Simulation summary

formula & symmetry & system & functional & remark & result \\
\hline
Ba$_8$W$_7$N$_{24}$S & No. 1 & - & HSE06 & - & computed band gap 2.20 eV \\
A15 V3Ge & Pm-3n & (211) surface & r2SCAN & - & workfunction 3.99 eV \\
Ag$_6$GeO$_4$(SO$_4$) & No. 141 & - & r2SCANh & - & net magnetic moment μ 0.00 Bohr magnetons per atom \\
Ga$_2$SnTe & No. 122 & (110) surface & RPBE & relaxed again to a volume 9% larger than its try's & H adsorption energy (RPBE) 0.35 eV \\
ScGa$_7$Se$_{20}$ & No. 8 & - & G0W0 with spin-orbit coupling & - & computed band gap 1.76 eV \\
CaFeF$_5$ & No. 14 & (10-4) surface & r2SCAN+U & - & surface energy 0.53 J/m² \\
Hg$_2$ZnO$_3$ & No. 36 & (100) surface & r2SCAN & - & surface energy 0.54 J/m² \\
MnGaSi & No. 139 & - & r2SCANh & - & theoretical density 6.48 g/cm³; E$_{hull}$ (compound itself excluded from the hull) 244 meV per atom \\
Ga$_2$Si$_2$O$_7$ & No. 14 & - & PBE0 & - & computed band gap 6.57 eV \\
cadmium pyroborate & No. 2 & neutral cadmium vacancy defect, Cd-rich conditions & r2SCAN & - & defect formation energy 6.11 eV \\
Ba$_{24}$Ge$_7$O$_{36}$(PO$_4$) & No. 119 & - & r2SCANh & - & theoretical density 6.01 g/cm³; E$_{hull}$ (compound itself excluded from the hull) 31 meV per atom \\
AlSb$_3$O$_6$ & No. 36 & - & HSE06 & - & computed lowest direct bandgap 4.11 eV \\
HoPdSn & No. 189 & hydrogen interstitial & r2SCAN & 4f moments left out & binding energy (BE) of one additional H atom 0.61 eV; relaxation volume of one H interstitial 1.9 Å3; net cell magnetic moment change ΔM for one added H atom 0.00 μB \\
Ta$_4$C$_5$ & No. 87 & (001) surface & r2SCAN & - & workfunction 4.60 eV \\
Mo$_2$NiP & No. 12 & - & r2SCAN & - & average volume per atom 13.0 Å³/atom \\
CrSn3Ge8Te12 & Cm & - & HSE06 & - & computed band gap 0.00 eV \\
BaLaSn & No. 139 & - & r2SCAN+rVV10 & - & elongation of the Wulff shape 1; Wulff shape flatness 1.592; percentage area of the main crystallographic form in the equilibrium habit 39 %; average surface energy γ$_{avg}$ of the Wulff particle 0.62 J/m²; E$_{form}$ (5 nm NP) -0.527 eV per atom; sphericity of the Wulff shape 0.89 \\
YSc$_4$O & No. 63 & - & r2SCAN & - & shear modulus 43 GPa; elastic modulus 106 GPa \\
KMo3Te3 & P63/m & - & r2SCAN+rVV10 & - & compression modulus 36 GPa \\
LiGa$_5$ & No. 191 & - & r2SCAN+rVV10 & - & computed band gap 0.00 eV \\
Zr$_4$RhAg & No. 123 & - & r2SCAN & - & formation energy -0.35 eV per atom \\
MgAlSi & No. 62 & (001) surface, sites: 1 & RPA, on RPBE's structures & - & H adsorption energy (RPA) -0.28 eV; ΔE$_{ads}$ of CO at the RPA level -0.25 eV; ΔE_H* − ΔE_CO* at the RPA level -0.03 eV \\
PrInS$_2$ & No. 166 & - & r2SCAN+rVV10 & - & average volume per atom 27.7 Å³/atom \\
HfGa & Pnma & - & PBEsol & - & theoretical density 11.37 g/cm³; E$_{hull}$ (compound itself excluded from the hull) -26 meV per atom; D(E$_F$) 0.48 per eV per atom \\